DFT results

MoIr<sub>5</sub>Si<sub>4</sub> [P4/mmm] was studied in hybrid DFT (HSE06), where its theoretical bandgap energy equals 0.00 eV. CuGePSe [R3m] (+1.5% biaxial strain in the (10-10) plane, other dimensions held) was studied in hybrid DFT (HSE06), where its theoretical bandgap energy equals 0.00 eV.